Simulation summary

crystal & space group & case & theory & remark & result \\
\hline
diamond cubic Si & - & defect pair of copper in an interstitial position and a substitutional zinc atom, charge 0, spin 1/2, about Cs symmetry, nucleus: Cu with 1 Zn at 2.32 Å and 7 Si at 2.52 to 2.89 Å, part of the defect, 2.53 Å from the atom with the most spin & PBEsol on HSE06 geometries & transition-metal guests' couplings missed their lab check; much of the isotropic part may be the PAW potential's error; the orbital term is left out, and may be large & isotropic hyperfine coupling constant a_iso for ⁶³Cu -37.4 MHz \\
the gas-phase dissociative ionization e⁻ + BH2(CO) → BH2⁺ + CO + 2 e⁻ & - & - & B2GP-PLYP-D3(BJ)//ωB97X-D3(BJ) & not checked against measurements & thermochemical onset at 0 K 10.41 eV \\
gaseous WCl5(SMe2)⁻ & - & triplet, anion of: pentachloro(dimethyl sulfide)tungsten & B2GP-PLYP-D3(BJ)//ωB97X-D3(BJ) & the singlet is spin-contaminated, so the true gap is probably about twice this & E(singlet) − E(triplet) 0.31 eV \\
AlH2(N(CH3)3)* → AlH(N(CH3)3)* + H* on Cu(111) & - & - & harmonic transition-state theory on r2SCAN+rVV10//rev-vdW-DF2 & the same calculation in rev-vdW-DF2 missed its lab check on barriers & log10 k_fwd (s⁻¹) at 200 °C 12.6; log10 k_fwd (s⁻¹) at 300 °C 12.7; log10 k_fwd (s⁻¹) at 400 °C 12.8; log10(k_rev/s⁻¹) at 300 °C, per site at unit coverages 12.2 \\
bare W(110) surface & - & reaction [C2H3O2]* + AlMe3 → Me* + [C2H3O2]AlMe2* (AlMe3 = trimethylaluminium) at a full inhibitor layer of acetic acid (bound by AcOH → C2H3O2* + ½ H2; 7.4 per nm²), less one molecule per cell,, 1.48 nm² cell & rev-vdW-DF2//r2SCAN+rVV10 & not checked against measurements; from a constrained structure, not a true saddle & ΔE_TS (vs. separated reactants) 2.51 eV; energy barrier with respect to the adsorbed state 2.51 eV \\
gaseous La(triaz)3 & - & triaz: 1,3-diisopropyltriazenido & PBE0-D3(BJ) & - & shortest La-N distance, centre to ligand 2.496 Å; largest La-N separation between central La and a ligand N 2.524 Å; IAO atomic charge at the La center 1.12 e; Bader charge of the central La atom 2.19 e \\
a free-standing (011) film of 8 cation layers cut from monoclinic (P21/c) Hf0.5Zr0.5O2 & - & Hf and Zr in alternate planes, with 1 × (O replaced by NH) on each face per 38 Å² cell & r2SCAN+rVV10 & not checked against measurements; sensitive to the arrangement of H & mean metal–ligand bond distance ⟨d⟩ in metal layer 1 numbered from the termination with the higher vacuum level 2.086 Å; mean metal–ligand bond distance ⟨d⟩ in metal layer 2 numbered from the termination with the higher vacuum level 2.126 Å; mean metal–ligand bond distance ⟨d⟩ in metal layer 3 numbered from the termination with the higher vacuum level 2.135 Å; mean metal–ligand bond distance ⟨d⟩ in metal layer 4 numbered from the termination with the higher vacuum level 2.137 Å; mean metal–ligand bond distance ⟨d⟩ in metal layer 5 numbered from the termination with the higher vacuum level 2.137 Å; mean metal–ligand bond distance ⟨d⟩ in metal layer 6 numbered from the termination with the higher vacuum level 2.134 Å \\
Sn_Si in δ-Ni2Si(100) (Ni termination, depth 3.5 Å) & - & axes b < a < c & BEEF-vdW on rescaled rev-vdW-DF2 geometries & the same calculation in rev-vdW-DF2 missed its lab check on pure metals; the clean slab may be magnetic & energy to substitute tin for silicon, with solid α-tin and solid silicon as reservoirs 1.73 eV \\
gas-phase dissociative electron attachment e⁻ + ZrCl(NMe2) → ZrCl⁻ + NMe2 & - & - & CCSD(T)//ωB97X-D3(BJ) & not checked against measurements; a ground state's spin is unsure & thermochemical onset at 0 K 2.93 eV \\
surface decomposition of TaF4* to TaF3* + F* on the Al termination of Al3Ta(110) & - & - & harmonic transition-state theory on optB88-vdW//rev-vdW-DF2 & the same calculation in rev-vdW-DF2 missed its lab check on barriers & log10 k_fwd (s⁻¹) at 200 °C 7.3; log10 k_fwd (s⁻¹) at 300 °C 8.3; log10 k_fwd (s⁻¹) at 400 °C 8.9; log10(k_rev/s⁻¹) at 300 °C, per site at unit coverages 10.3 \\
the Σ51 (551)[1-10] symmetric tilt grain boundary in rock-salt TaC & - & - & r2SCAN + Landauer transport & this method missed its lab check on pure metals' clean boundaries; may not be converged & RA product 0.891 fΩ m²; mean electron reflectivity 49.3 %; G/A (Landauer) 0.5536 ×10¹⁵ S/m² \\
bare Ru(0001) surface & - & reaction Ta(NMe2)5 → Ta(NMe2)4* + NMe2* (Ta(NMe2)5 = pentakis(dimethylamido)tantalum) at a full inhibitor layer of acetic acid (bound by AcOH → C2H3O2* + ½ H2; 7.6 per nm²), 1.57 nm² cell, gas at 10 Pa & transition-state theory on r2SCAN+rVV10 & not checked against measurements; a surface atom is drawn up, over an unknown barrier; from a constrained structure, not a true saddle; its electronic state is in doubt; the top may be a constrained point on the way into the layer; with estimated vibrations & log10 of the prefactor of the reaction from the adsorbed state in s⁻¹ at 250 °C 9.6; log10(k/s⁻¹) from the adsorbed state at 250 °C -45.8 \\
gaseous ZrBr3 & - & name: zirconium tribromide & ωB97M-V//ωB97X-D3(BJ) & a ground state's spin is unsure; spin-contaminated & ΔE_relax (anion, neutral geometry → anion geometry) -0.15 eV \\
N on O's site in amorphous In-Ga-Zn oxide (In:Ga:Zn = 4:2:3) & - & mean over sites & HSE & a learned potential made the glass; not checked against measurements, and a related check on crystals missed; the RPA puts such levels lower in energy & (+/-) level's depth below the conduction band minimum 0.75 eV \\
Pca2₁ HfO2 with 12.5% Ti on the cation sites & - & (111) film at -2% biaxial strain, one quasi-random Hf28Ti4O64 cell & HSE06 on r2SCAN+rVV10 geometries & not checked against measurements & calculated VBM–CBM gap (counting any defect levels) 4.69 eV \\
O vacancy in amorphous In–Ga–Zn–O with a cation ratio In:Ga:Zn of 4:1:1 & - & 174-atom sample no. 5 & HSE06 (relaxed in HSE06) + transition-state theory with r2SCAN prefactors & a learned potential made the glass; not checked against measurements; the highest saddle's energy is only estimated; a lower path may be missing & log₁₀(D / cm² s⁻¹) in charge state +2 at 100 °C -22.2; log₁₀(D / cm² s⁻¹) in charge state +2 at 200 °C -17.5; log₁₀(D / cm² s⁻¹) in charge state +2 at 300 °C -14.5; log₁₀(D / cm² s⁻¹) in charge state +2 at 400 °C -12.4 \\
a-InGaZnO (In:Ga:Zn = 1:4:1) & - & In atom (bonded to 5 O; 3.93 Å from the defect) at interstitial H (charge -1; as a hydroxyl; nearest metals Ga at 2.4 Å, Ga at 2.5 Å, In at 2.6 Å, Ga at 2.7 Å and In at 2.9 Å) & HSE06 on r2SCAN geometries & such values missed their lab check, which had only other elements; a learned potential made the glass; metals trap two of the electrons, and in HSE06 such forms are almost never as stable as charge +1; includes a lasting rearrangement of the glass & nuclear quadrupole interaction constant C_Q(¹¹⁵In) 228 MHz \\
O replacing one S atom in isolated 1L puckered GeS & - & - & r2SCAN+rVV10+SOC & the same atoms are lower as another defect; such values missed their lab check & (2+/0) level relative to the valence band maximum -1.10 eV; (2+/0) level's depth below the conduction band minimum 3.06 eV; (+2/0) transition level referenced to vacuum -6.44 eV \\
GaP(110) clean surface & - & reaction Bi (adatom) + P (top layer) → Bi (top layer) + P (adatom) (an adatom's exchange into the top layer), 1.25 nm² cell & RPBE//r2SCAN+rVV10 & not checked against measurements & reaction energy (negative = exothermic) 1.10 eV; reaction energy for forming the product at the most favourable site found 1.05 eV \\
a-InGaZnO (In:Ga:Zn = 1:1:4) & - & O atom (bonded to 1 In, 1 Ga and 2 Zn at 1.87 to 2.33 Å), defect-free, quenched sample 4 & r²SCAN & such values missed their lab check; a learned potential made the glass; the sign means little, as η is near 1 & ¹⁷O quadrupole coupling constant (C_Q) 2.82 MHz; electric field gradient asymmetry parameter 0.96 \\
normal spinel Al2MgO4 & - & cobalt-on-magnesium substitution & r2SCAN with HSE06 band edges & less sure for a partly filled d or f shell; the host's gap may be too narrow; this method missed its lab check & (2+/+) level relative to the valence band maximum 0.97 eV; (2+/+) level's depth below the conduction band minimum 6.21 eV; (+/0) level relative to the valence band maximum 2.33 eV; donor ionization energy (+/0) 4.86 eV; acceptor ionization energy (0/-) 6.47 eV; (0/-) level's depth below the conduction band minimum 0.72 eV \\
amorphous InGaZnO4 of low density (4.75 g/cm³) & - & Ga atom (bonded to 4 O; 3.36 Å from the defect) at an O vacancy (charge 0; the missing O was bonded to 2 In and 1 Ga; nearest metals Ga at 1.6 Å, In at 1.8 Å, In at 2.4 Å, Ga at 3.4 Å and In at 3.6 Å) & LAK on r2SCAN geometries & such values missed their lab check; a learned potential made the glass & C_Q (e²qQ/h) of ⁷¹Ga 13.1 MHz \\
beta-Si3N4 & - & interstitial nitrogen, charge -2, spin 1/2, about C1 symmetry, nucleus: N with 3 Si at 1.70 to 1.86 Å, 2.07 Å from the atom with the most spin & HSE & this charge is never the stable one & smallest-magnitude principal value of the ¹⁴N hyperfine tensor -7.69 MHz; ¹⁴N A-tensor eigenvalue of intermediate magnitude -7.97 MHz; principal ¹⁴N hyperfine coupling constant of largest magnitude 50.7 MHz; core contribution to A_iso(¹⁴N) -20.0 MHz \\
interstitial O at the metastable form of the coincidence interface of Si-terminated NiSi2(111) with N-terminated TiN(111) & - & one solute atom per 0.88 nm², matched at 7:12 surface cells, rotated by 10.9°, TiN strained by -2.8% and -2.8% & GGA-PBEsol & the same calculation in r2SCAN missed its lab check; an idealized interface, with no sites tried inside the TiN; the clean interface may be only metastable; a lower, rearranged form isn't counted; the fracture surfaces are metastable; a lower, rearranged form on a fracture surface isn't counted; the conductor would break within itself first & solute-induced change in the work of separation per solute atom in the Rice-Wang model, solute on the NiSi2 side after fracture (negative = embrittling) -0.38 eV \\
LuB4 & P4/mbm & r2SCAN structure & r2SCAN+SOC & - & ⟨v_F⟩ 7.45 ×10⁵ m/s \\
the reaction CH3NC* → CH2NC* + H* on Si-terminated MnP-type RhSi(011) (axes b < a < c) & - & - & optB88-vdW//rev-vdW-DF2 & the same calculation in rev-vdW-DF2 missed its lab check & activation barrier relative to the adsorbed reactant 1.25 eV \\
h-BN & P63/mmc & defect pair of hydrogen in an interstitial position and the nitrogen vacancy, at the measured lattice, charge +1, spin 1/2, about Cs symmetry, nucleus: B with 2 N at 1.39 to 1.40 Å, with the most spin, mean of 2 alike & HSE & this charge is never the stable one; in a test radical the isotropic part was over 25% off the all-electron value & smallest-magnitude ¹¹B A-tensor principal component 130 MHz; principal ¹¹B hyperfine coupling constant with the second-largest absolute value 132 MHz; ¹¹B hyperfine tensor eigenvalue of largest magnitude 184 MHz; core polarisation term of the ¹¹B isotropic HFCC -19.1 MHz \\
H-covered pseudomorphic Si0.75Ge0.25(001)-2×1 with the in-plane lattice of Si, film strain −1.0% & - & reaction BH3(g) + H* → BH2* + H2(g) (exchange with a surface group; the two bonds swap partners) at a surface Si atom, 2.36 nm² cell & RPBE//r2SCAN+rVV10 & not checked against measurements; one random arrangement of the alloy; other bonds change too & E(separated products) − E(separated reactants) 0.03 eV \\
the gas-phase ion-pair formation e⁻ + PGMEA → CH3OCH2C(CH3)OC(O)CH3⁺ + H⁻ + e⁻ & - & parent molecule: 1-methoxy-2-propyl acetate & r2SCAN-D4//ωB97X-D3(BJ) & not checked against measurements & thermochemical onset at 0 K 9.46 eV \\
wurtzite ZnO & P63mc & Mn on Zn's site, charge +1, spin 2, about Cs symmetry, nucleus: Zn with 4 O at 1.96 to 2.02 Å, 3.27 Å from the atom with the most spin, mean of 2 alike & r2SCAN on HSE06 geometries & - & quadrupole coupling constant of ⁶⁷Zn 7.85 MHz; Voronoi atomic spin population ρ 0.003 electrons \\
single gas-phase pair of neutral Cr atoms & - & lowest electronic state found, relative to the separate atoms & scalar-relativistic MP2 & not checked against measurements & E_int at R = 0.25 Å 6570.8 eV; E_int at R = 0.3 Å 4201.2 eV; E_int at R = 0.35 Å 2816.3 eV; E_int at R = 0.4 Å 1977.8 eV; E_int at R = 0.45 Å 1442.3 eV; E_int at R = 0.5 Å 1048.6 eV \\
the reactant complex of the gas-phase ligand exchange MoO2I2 + AlH3 → MoH(O)2I + AlH2I & - & singlet & ωB97M-V//ωB97X-D3(BJ) & not checked against measurements & enthalpy minus the summed enthalpies of the isolated reactants, all at 298 K -79.0 kJ mol⁻¹ \\